{"formula": "SrCo2As2", "sg": "I4/mmm", "xc": "r2SCAN", "maximum local magnetic moment [μ_B]": 1.08, "saturation magnetization [T]": 0.00, "absolute DOS spin polarization at EF [%]": 0.0, "ferromagnetic stabilization energy relative to the lowest competing magnetic order [meV per magnetic atom]": -3.1}